Computed values

orthorhombic Tl$_{2}$PbO$_{3}$ (Cmcm) / MACE-MPA-0 (machine-learned potential) / average volume per atom: 20.8 Å³ per atom
trigonal TaZrCN (P3m1), -1.2% uniaxial strain along [1-100] / DFT (PBEsol) / average volume per atom: 11.6 Å³ per atom